When ferroelectric orthorhombic hafnium dioxide is calculated with DFT-HSE06, the calculated Eg is 6.08 eV. As measured, HfO2 (monoclinic, P21/c) has a band gap of 5.7 eV. We ran PET-OMat-S (machine-learned potential) on Ru5Ni2Sn4 (P3m1) and found that its C44 is 31.88 GPa, its Poisson's ratio (Voigt–Reuss–Hill average) is 0.387, its vL (polycrystal) is 4.734 km/s, its vt (polycrystal) is 2.036 km/s and its Debye characteristic temperature from elastic data is 269.4 K. When Hf5NbCo4 (P4/mmm) is calculated with DFT-r2SCAN, the net magnetization is 0.37 μB/atom. When Nb3W4Mo (P4/mmm) (uniaxial strain ∥ [110]: -3%) is calculated with TPSS (remark: doubtful), the 589 nm refractive index is 3.508. When Mo2Sb3 (R-3c) is calculated with PBEsol+DMFT, the largest long-lived d-shell local moment in the paramagnetic state is 0.293 μ_B, the max. instantaneous d moment is 1.802 μ_B and the ratio of the quasiparticle effective mass to the band mass is 1.209. We ran DFT (LDA) on C16 Al2Cu (uniaxial strain ∥ [100]: -1.5%) and found that its DOS within ~0.2 eV of EF is 0.335 states/eV per atom, its strain-induced change in total energy is 1.582 meV/atom and its axial stress under uniaxial loading (tensile positive) is -2.450 GPa. We ran DFT-HSE06 on AuAlGeSe4 (I-4) and found that its bulk modulus is 38 GPa. When HfZrSeO5 (Pm) (uniaxial strain ∥ [010]: -1%) is calculated with HSE06+D3 (remark: doubtful), the hole effective mass mh* harmonically averaged over directions is 0.613 m₀. When Cu3Sc3SiSe8 (P-4) is calculated with MGGAC, the me* is 0.96 m₀. When AgAu4AlSn2 (Pmm2) is calculated with DFT-r2SCAN, the calculated Eg is 0.00 eV. When TaNb6 (I4/mmm) (+1.6% isotropic strain within the (001) plane) is calculated with r2SCAN+rVV10, the DOS within ~0.2 eV of EF is 1.498 states/eV per atom. We ran DFT-PBEsol on CaSb4 (P21/c) and found that its bulk modulus is 27 GPa. We ran DFT-PBEsol on CuAg2VS3Se (Cm) and found that its average Cu-site bond length (4 nearest neighbors) is 2.278 Å. We ran SOGGA on Li3NbS2Se2 (Cmm2) (-1.6% isotropic strain within the (100) plane) (remark: doubtful) and found that its hole effective mass mh* harmonically averaged over directions is 1.722 m₀. We ran DFT (LDA) on HfTiTa2Se2Te6 (P1) and found that its DOS within ~0.4 eV of EF is 0.564 states/eV per atom. When K3TeO3F3 (R3) is calculated with DFT-HSE06, the calculated Eg is 4.66 eV.